DFT results

Calculations on the reaction Hf-O + HF → Hf-F + H-O of one molecule with one Hf-O bond in amorphous Hf2Si2O5N2 (at one 2.23 Å bond picked as typical, with the attacked Hf bonded to 3 O and 2 N, and the leaving O to 1 Si and 2 Hf at angles of 117° and 129° to the bond) with PBE0-D3(BJ) on r2SCAN+rVV10 geometries (remark: the same calculation in r2SCAN+rVV10 missed its lab check on reaction energies; a learned potential made the glass; other bonds change too; the search is unsure in glasses with a metal; the molecule falls apart with no barrier) yield a reaction energy ΔE referenced to the isolated molecule and the bare glass, negative if favorable of 0.09 eV.

Calculations on the reaction H2* → 2 H* on Ru(0001) precovered with 1.3 dmbd per nm² (1.59 nm² cell, dmbd: 2,3-dimethylbutadiene) with r2SCAN+rVV10//rev-vdW-DF2 (remark: not checked against measurements) yield a Δ_rE for separately adsorbed species of -0.71 eV.

Calculations on the reaction O-H* + Ti(NMe2)4 → O-Ti(NMe2)3* + HNMe2 (Ti(NMe2)4 = tetrakis(dimethylamido)titanium) at a full inhibitor layer of acetic acid (bound by AcOH + OH* → C2H3O2* + H2O; 3.4 per nm²), less one molecule per cell, on a-SiO2 (4.1 OH/nm²) (slab cell with a surface area of 1.45 nm²) with rev-vdW-DF2//r2SCAN+rVV10 (remark: not checked against measurements; one patch of a glass that a learned potential made; the slab has a lower form) yield a reaction energy from the separated reactants to the adsorbed products of -1.46 eV.

With optB88-vdW//rev-vdW-DF2, we obtain for the reaction CC(O)CHCO* → CHC(C)O* + CO* on Mo(111) (remark: not checked against measurements) a Δ_rE for separately adsorbed species of -0.04 eV.

With r2SCAN+rVV10//rev-vdW-DF2, we obtain for the reaction HCHO* → HCO* + H* on Si-terminated TaSi2(10-12) (remark: not checked against measurements; the surface itself rearranges) a Δ_rE for separately adsorbed species of 0.41 eV.

With RPBE//rev-vdW-DF2, we obtain for NCCN_ad → 2 CN_ad on Ir(211) (remark: not checked against measurements) a Δ_rE for separately adsorbed species of -1.01 eV.

With optB88-vdW//rev-vdW-DF2, we obtain for the reaction RhCp(CO)2* → Rh(cyclo[CCHCHCHCH])(CO)2* + H* on Rh(211) (remark: this method puts whole depositions too far uphill; a bond is so stretched that an adsorbate may be little more than its pieces) a Δ_rE for separately adsorbed species of 0.16 eV.

With r2SCAN+rVV10//rev-vdW-DF2, we obtain for the decomposition of chemisorbed or physisorbed Ti(NH3)Cl3 to surface-bound Ti(NH2)Cl3 and H on N/Ti-terminated TiN(100) (remark: this method puts whole depositions too far uphill) a Δ_rE for separately adsorbed species of -0.86 eV.

Calculations on the reaction Si-H + H2O → Si-OH + H2 of one molecule with one Si-H bond in hydrogenated amorphous silicon carbonitride (a-SiCN:H, 39 at.% H, Si36N22C28H54 cell) (one typical bond, r(Si–H) = 1.5 Å, CN(attacked Si) = 1 H + 1 N + 2 C, CN(leaving H) = 1 Si) with r2SCAN on r2SCAN+rVV10 geometries (remark: the same calculation in r2SCAN+rVV10 missed its lab check on reaction energies; the glass is a bond-switching model) yield a ΔE_r (free gas + empty glass → reacted glass + free gaseous byproduct, < 0 if favorable) of -1.02 eV.

Calculations on the elementary step CH3C(C)N* + * → CH3CC* + N* on Co(0001) with optB88-vdW//rev-vdW-DF2 (remark: not checked against measurements) yield a Δ_rE for separately adsorbed species of -0.25 eV.

With optB88-vdW//rev-vdW-DF2, we obtain for the reaction CH3F* → CH3* + F* on Si-terminated MnP-type RhSi(011) (axes b < a < c) (remark: not checked against measurements) a Δ_rE for separately adsorbed species of -2.64 eV.

With RPBE//rev-vdW-DF2, we obtain for Al(N(CH3)3)* → Al* + N(CH3)3* on Al-terminated RuAl(100) (remark: this method puts whole depositions too far uphill) a Δ_rE for separately adsorbed species of -0.13 eV.

With r2SCAN+rVV10//rev-vdW-DF2, we obtain for the dissociation of adsorbed cyclo[C(CH2CH3)(SiCl2)CHCHCHCH] into adsorbed EtCp and SiCl2 on the Ni/Si-terminated (111) surface of NiSi (remark: not checked against measurements) a Δ_rE for separately adsorbed species of -0.73 eV.

With RPBE//rev-vdW-DF2, we obtain for the decomposition of adsorbed CH2CHC to adsorbed CHCHC and adsorbed H on the silicon-terminated (10-11) face of hexagonal MoSi2 (remark: not checked against measurements) a Δ_rE for separately adsorbed species of -0.14 eV.

With rev-vdW-DF2//r2SCAN+rVV10, we obtain for the reaction Hf(NMe2)4 → C8H23HfN4* + H* (by C-H scission; Hf(NMe2)4 = tetrakis(dimethylamido)hafnium) at a full inhibitor layer of isopropanol (bound by iPrOH → C3H7O* + ½ H2; 4.0 per nm²) on pristine W(110) (slab cell with a surface area of 1.48 nm²) (remark: not checked against measurements; other bonds change too) a reaction energy from the separated reactants to the adsorbed products of -0.24 eV.

Calculations on the reaction O-H* + O-Hf(NEtMe)3* → (O)2Hf(NEtMe)2* + HNEtMe (later ligand exchange; following O-H* + Hf(NEtMe)4 → O-Hf(NEtMe)3* + HNEtMe; the grafted Hf is bonded to two O and one OH of the surface) on a-HfO2 with 6.7 OH/nm² (lateral cell area of 1.19 nm²) with ωB97M-V//r2SCAN+rVV10 (remark: not checked against measurements; one patch of a glass that a learned potential made) yield a reaction energy to separated products at the most favorable site found of 0.77 eV and a ΔE_rxn (adsorbed products, before desorption) of -0.06 eV.

Calculations on the reaction HCO* → CH* + O* on Si-terminated CoSi2(111) with RPBE//rev-vdW-DF2 (remark: not checked against measurements) yield a Δ_rE for separately adsorbed species of 0.50 eV.

With r2SCAN+rVV10, we obtain for the etch step (*Si)SiBr3 → *SiBr + SiBr2(g) (SiBr2 leaving; once the site has reacted with 2 HBr) on silicon (100) surface in the 2×1 reconstruction with one hydrogen atom at each end of every dimer (1.18 nm² slab model) (remark: this method missed its lab check on desorption; may include the relief of strain in an etched pit) a ΔE_r (final state: separated products) of 1.74 eV and a desorption energy E_des of the volatile product of 0.43 eV.

Calculations on the reaction O-[C5H13O2Si]* + MoCl5 → O-MoCl4* + [C5H13O2Si]Cl* at a full inhibitor layer of trimethoxy(propyl)silane (bound by Si(nPr)(OMe)3 + H* → SiC5H13O2* + CH4O; 2.0 per nm²), less one molecule per cell, on a-TiO2 (4.1 OH/nm²) (slab cell with a surface area of 1.46 nm²) with optB88-vdW//r2SCAN+rVV10 (remark: not checked against measurements; one patch of a glass that a learned potential made) yield a reaction energy from the separated reactants to the adsorbed products of -1.31 eV.

Calculations on the reaction CH3I* → CH3* + I* on Al/Ir-terminated IrAl(110) with r2SCAN+rVV10//rev-vdW-DF2 (remark: not checked against measurements) yield a Δ_rE for separately adsorbed species of -1.22 eV.

Calculations on the reaction Cl* + H* → HCl(g) (recombinative desorption) at the two atoms of one dimer (Si-Cl and Ge-H) on otherwise H-covered Si0.75Ge0.25(001)-2×1, strained to the lattice of Si (−1.0%) (2.36 nm² cell) with ωB97M-V//r2SCAN+rVV10 (remark: not checked against measurements; one random arrangement of the alloy) yield a reaction energy including product desorption of 2.77 eV.

With rev-vdW-DF2, we obtain for the reaction Mo(NH3)F6* → Mo(NH2)F6* + H* on Mo/N-terminated β-Mo2N(001) (remark: this method puts whole depositions too far uphill) a Δ_rE for separately adsorbed species of 0.19 eV.

With optB88-vdW//r2SCAN+rVV10, we obtain for the reaction Ru(EtCp)2 → C14H17Ru* + H* (by C-H scission; Ru(EtCp)2 = bis(ethylcyclopentadienyl)ruthenium) at a full inhibitor layer of 3-hexyne (bound by hexyne → C6H9* + ½ H2; 2.7 per nm²) on pristine Cu(111) (slab cell with a surface area of 1.48 nm²) (remark: not checked against measurements; the inhibitors move aside, over an unknown barrier) a reaction energy from the separated reactants to the adsorbed products of 0.41 eV.

With RPBE//rev-vdW-DF2, we obtain for the reaction Sc(Me-amd)(Cp)* → Sc(Me-amd)* + (Cp)* on Al/Sc-terminated Al3Sc(111) (Me-amd: N,N'-dimethylacetamidinate) (remark: this method puts whole depositions too far uphill) a Δ_rE for separately adsorbed species of 0.67 eV.